Relaxed structures from a DFT study of the etch step (*NH)SiF2(CH3) + HF(g) + NH3(g) → *NH2 + NH3(g) + SiF3(CH3)(g) (HF breaking the last Si-N back bond, with NH3 as the proton's relay) on α-cristobalite SiO2(101) with 4.9 single silanols per nm²

They can include metastable forms, forms that only their symmetry keeps from distorting, and reference structures, such as a clean host or a free molecule. Many lattices were held, and may come from another functional. Learned potentials proposed many of the starting structures, and made any amorphous part.

A slab (1 C, 3 F, 23 H, 2 N, 63 O and 33 Si atoms), relaxed in r2SCAN+rVV10 with the first 40 atoms held:
125
Lattice="12.8567 0 0 -2.0524 12.6918 0 0 0 27.5" pbc="T T F"
H 7.08 2.814 6
H 3.353 5.987 6
H -0.375 9.16 6
H 8.755 12.333 6
H 1.73 0.184 6.474
H 10.859 3.357 6.474
H 7.132 6.53 6.474
H 3.405 9.703 6.474
O 5.86 1.102 7.332
O 2.133 4.275 7.332
O 11.262 7.448 7.332
O 7.535 10.621 7.332
Si 6.589 2.542 7.355
Si 2.862 5.715 7.355
Si -0.866 8.888 7.355
Si 8.264 12.061 7.355
Si 2.254 0.295 7.843
O 9.267 0.518 7.773
Si 11.383 3.467 7.843
O 5.539 3.691 7.773
Si 7.656 6.64 7.843
O 1.812 6.864 7.773
Si 3.929 9.813 7.843
O 10.941 10.037 7.773
O 0 2.816 7.898
O 9.129 5.989 7.898
O 5.402 9.162 7.898
O 1.675 12.335 7.898
Si 5.232 0.017 8.345
O 2.383 1.84 8.29
Si 1.505 3.19 8.345
O 11.512 5.013 8.29
Si 10.634 6.363 8.345
O 7.785 8.186 8.29
Si 6.907 9.536 8.345
O 4.058 11.358 8.29
O 7.806 2.577 8.414
O 4.078 5.75 8.414
O 0.351 8.923 8.414
O 9.481 12.096 8.414
Si 5.373 4.893 8.849
Si 10.775 11.234 8.847
Si 9.107 1.724 8.852
O 10.415 2.67 8.867
O 6.681 5.843 8.866
Si 1.652 8.066 8.852
O 2.952 9.026 8.864
O -0.775 12.187 8.871
O 5.249 0.634 9.836
O 1.511 3.812 9.836
O 10.715 6.999 9.822
O 6.949 10.184 9.821
O 5.129 4.32 10.337
O 1.485 7.487 10.347
O 10.527 10.627 10.324
O 8.924 1.187 10.372
O 9.285 5.275 11.165
O 5.521 8.507 11.237
Si 4.649 0.42 11.316
O 0.19 2.126 11.346
Si 0.915 3.582 11.318
Si 10.061 6.694 11.262
Si 6.326 9.911 11.278
O 1.807 11.701 11.367
O 9.007 7.881 11.577
O 3.647 1.63 11.669
O -0.123 4.753 11.691
O 5.332 11.129 11.651
Si 5.705 4.512 11.838
Si 11.07 10.772 11.838
Si 9.434 1.396 11.89
O 7.175 3.861 11.924
Si 1.979 7.682 11.878
O -0.302 10.15 11.952
O 10.9 0.755 12.118
O 3.46 7.076 12.101
O 5.853 6.076 12.222
O -1.665 12.331 12.243
Si 8.671 4.32 12.329
O 2.095 9.248 12.275
O 5.864 0.456 12.384
Si 12.464 1.041 12.387
O 9.532 2.935 12.374
O 2.112 3.623 12.402
O 11.187 6.706 12.417
Si 5.005 7.444 12.355
O 7.504 9.898 12.384
Si 1.2 10.587 12.364
Si 8.792 8.981 12.742
Si 3.424 2.773 12.8
Si -0.322 5.894 12.846
O 0.937 6.917 12.83
O 10.078 9.969 12.838
Si 5.107 12.263 12.779
O 8.422 0.599 12.885
O 4.714 3.748 12.86
O 8.708 5.129 13.723
O 5.223 8.113 13.831
O -0.252 1.575 13.928
O 1.257 11.238 13.86
O 8.44 8.224 14.139
H 0.624 1.858 14.228
O 3.074 2.115 14.241
H 8.651 7.275 14.164
H 6.137 8.09 14.153
H 4.882 10.476 14.235
O -0.407 5.294 14.322
N 4.866 11.493 14.282
H 9.325 4.791 14.449
H 0.77 10.776 14.548
H 3.716 1.511 14.635
H 11.637 4.893 14.711
H 9.366 1.444 14.761
H 11.023 1.492 14.975
N 10.116 1.786 15.362
H 10.153 2.915 15.394
F 10.314 4.238 15.39
F 5.293 0.576 15.5
Si 4.36 12.15 15.752
H 9.977 1.392 16.287
F 7.606 0.33 16.377
H 2.953 10.329 16.553
C 3.781 10.91 16.966
H 4.582 10.211 17.223
H 3.441 11.39 17.886

A slab (1 C, 2 F, 19 H, 1 N, 63 O and 33 Si atoms), relaxed in r2SCAN+rVV10 with the first 40 atoms held:
119
Lattice="12.8567 0 0 -2.0524 12.6918 0 0 0 27.5" pbc="T T F"
H 7.08 2.814 6
H 3.353 5.987 6
H -0.375 9.16 6
H 8.755 12.333 6
H 1.73 0.184 6.474
H 10.859 3.357 6.474
H 7.132 6.53 6.474
H 3.405 9.703 6.474
O 5.86 1.102 7.332
O 2.133 4.275 7.332
O 11.262 7.448 7.332
O 7.535 10.621 7.332
Si 6.589 2.542 7.355
Si 2.862 5.715 7.355
Si -0.866 8.888 7.355
Si 8.264 12.061 7.355
Si 2.254 0.295 7.843
O 9.267 0.518 7.773
Si 11.383 3.467 7.843
O 5.539 3.691 7.773
Si 7.656 6.64 7.843
O 1.812 6.864 7.773
Si 3.929 9.813 7.843
O 10.941 10.037 7.773
O 0 2.816 7.898
O 9.129 5.989 7.898
O 5.402 9.162 7.898
O 1.675 12.335 7.898
Si 5.232 0.017 8.345
O 2.383 1.84 8.29
Si 1.505 3.19 8.345
O 11.512 5.013 8.29
Si 10.634 6.363 8.345
O 7.785 8.186 8.29
Si 6.907 9.536 8.345
O 4.058 11.358 8.29
O 7.806 2.577 8.414
O 4.078 5.75 8.414
O 0.351 8.923 8.414
O 9.481 12.096 8.414
Si 5.374 4.892 8.848
Si 10.775 11.238 8.848
Si 9.107 1.721 8.856
O 10.409 2.677 8.865
O 6.682 5.843 8.867
Si 1.653 8.066 8.854
O 2.954 9.024 8.866
O -0.771 12.186 8.869
O 5.242 0.634 9.836
O 1.542 3.836 9.821
O 10.684 6.979 9.835
O 6.939 10.179 9.824
O 5.135 4.313 10.335
O 10.526 10.662 10.337
O 8.936 1.169 10.367
O 1.479 7.493 10.354
O 0.163 2.108 11.224
O 5.527 8.486 11.237
Si 4.642 0.408 11.315
Si 0.9 3.553 11.268
O 9.234 5.321 11.267
Si 10.048 6.722 11.291
Si 6.299 9.911 11.276
O 1.817 11.676 11.357
O -0.151 4.725 11.624
O 9.027 7.929 11.619
O 5.28 11.104 11.646
O 3.619 1.607 11.661
Si 5.677 4.498 11.847
Si 9.434 1.351 11.901
Si 1.967 7.676 11.889
Si 11.066 10.826 11.85
O 7.143 3.835 11.975
O -0.32 10.169 11.964
O 10.918 0.757 12.112
O 3.451 7.08 12.112
O 5.834 6.058 12.239
O 9.52 2.909 12.342
Si 8.653 4.269 12.346
O 2.056 9.234 12.314
O -1.638 12.378 12.273
O 5.848 0.459 12.387
Si 12.473 1.089 12.366
O 2.062 3.592 12.39
O 11.204 6.719 12.419
Si 5.001 7.437 12.363
O 7.474 9.919 12.389
Si 1.186 10.592 12.372
Si 3.382 2.749 12.789
Si -0.327 5.853 12.783
O 0.932 6.87 12.827
Si 8.784 9.049 12.76
Si 5.079 12.243 12.785
O 8.413 0.542 12.852
O 4.662 3.739 12.851
O 10.06 10.044 12.851
O -0.157 1.781 13.826
O 8.753 5.031 13.789
O 5.223 8.103 13.837
O 1.24 11.271 13.853
H 0.754 1.776 14.158
O 3.024 2.1 14.231
O -0.514 5.156 14.23
H 6.138 8.094 14.157
O 8.436 8.321 14.176
H 4.973 10.46 14.242
H -0.454 4.195 14.266
H 8.794 7.432 14.296
N 4.792 11.462 14.27
H 0.662 10.908 14.527
H 3.664 1.492 14.627
H 8.782 4.487 14.58
F 5.126 0.51 15.359
Si 4.07 11.993 15.707
H 2.594 10.059 15.969
C 3.222 10.657 16.631
F 7.178 0.008 16.666
H 3.958 9.99 17.09
H 2.602 11.068 17.432

A slab (1 C, 3 F, 23 H, 2 N, 63 O and 33 Si atoms), relaxed in r2SCAN+rVV10 with the first 40 atoms held:
125
Lattice="12.8567 0 0 -2.0524 12.6918 0 0 0 27.5" pbc="T T F"
H 7.08 2.814 6
H 3.353 5.987 6
H -0.375 9.16 6
H 8.755 12.333 6
H 1.73 0.184 6.474
H 10.859 3.357 6.474
H 7.132 6.53 6.474
H 3.405 9.703 6.474
O 5.86 1.102 7.332
O 2.133 4.275 7.332
O 11.262 7.448 7.332
O 7.535 10.621 7.332
Si 6.589 2.542 7.355
Si 2.862 5.715 7.355
Si -0.866 8.888 7.355
Si 8.264 12.061 7.355
Si 2.254 0.295 7.843
O 9.267 0.518 7.773
Si 11.383 3.467 7.843
O 5.539 3.691 7.773
Si 7.656 6.64 7.843
O 1.812 6.864 7.773
Si 3.929 9.813 7.843
O 10.941 10.037 7.773
O 0 2.816 7.898
O 9.129 5.989 7.898
O 5.402 9.162 7.898
O 1.675 12.335 7.898
Si 5.232 0.017 8.345
O 2.383 1.84 8.29
Si 1.505 3.19 8.345
O 11.512 5.013 8.29
Si 10.634 6.363 8.345
O 7.785 8.186 8.29
Si 6.907 9.536 8.345
O 4.058 11.358 8.29
O 7.806 2.577 8.414
O 4.078 5.75 8.414
O 0.351 8.923 8.414
O 9.481 12.096 8.414
Si 5.369 4.891 8.844
Si 10.776 11.236 8.849
Si 9.107 1.722 8.855
O 10.41 2.677 8.867
O 6.683 5.836 8.869
Si 1.655 8.067 8.851
O 2.955 9.026 8.865
O -0.774 12.19 8.867
O 5.271 0.647 9.83
O 1.513 3.826 9.832
O 10.656 6.981 9.83
O 6.981 10.171 9.829
O 5.077 4.302 10.316
O 10.542 10.65 10.334
O 8.942 1.169 10.369
O 1.503 7.491 10.352
O 5.637 8.423 11.22
Si 4.656 0.371 11.294
O 0.181 2.129 11.31
Si 0.937 3.565 11.315
Si 10.088 6.722 11.313
Si 6.375 9.861 11.288
O 1.808 11.656 11.255
O 9.368 5.272 11.372
O 3.64 1.561 11.675
O 7.183 3.77 11.749
O -0.083 4.74 11.738
O 9.032 7.884 11.678
O 5.323 11.03 11.655
Si 5.714 4.438 11.794
Si -1.74 10.801 11.839
Si 9.437 1.316 11.902
Si 2.053 7.683 11.865
O -0.265 10.155 11.923
O 10.926 0.73 12.119
O 3.534 7.075 12.055
O 5.893 5.987 12.217
Si 8.612 4.224 12.349
Si 5.088 7.38 12.339
O 2.138 9.243 12.284
Si 1.24 10.584 12.326
O -1.609 12.362 12.25
O 5.852 0.364 12.384
Si 12.483 1.053 12.388
O 9.511 2.858 12.413
O 2.146 3.591 12.386
O 11.312 6.827 12.357
O 7.527 9.88 12.426
O 8.423 0.484 12.848
Si 3.441 2.718 12.792
O 4.756 3.661 12.841
Si -0.259 5.948 12.81
O 1.055 6.884 12.841
Si 8.846 9.022 12.82
O 10.125 10.016 12.847
Si 5.095 12.172 12.778
O 8.385 4.769 13.838
O 5.313 8.035 13.818
O 1.312 11.299 13.781
O -0.198 1.671 13.897
H 0.723 1.748 14.193
O 3.069 2.086 14.241
H 6.205 7.933 14.181
O -0.546 5.372 14.291
H 8.997 5.395 14.324
O 8.543 8.357 14.267
H 5.128 10.408 14.258
N 4.835 11.385 14.272
H 9.971 3.093 14.508
H 3.684 1.44 14.614
H 9.131 7.67 14.635
H 1.547 10.773 14.553
H 11.51 5.801 14.701
H 11.541 3.435 14.899
F 10.022 6.044 15.216
N 10.577 3.451 15.253
F 5.365 0.562 15.386
H 10.306 4.463 15.428
Si 4.054 11.87 15.687
H 10.493 2.874 16.083
F 2.895 10.828 16.057
H 7.912 0.146 17.006
C 5.104 12.067 17.177
H 5.628 11.133 17.401
H 4.513 12.347 18.051
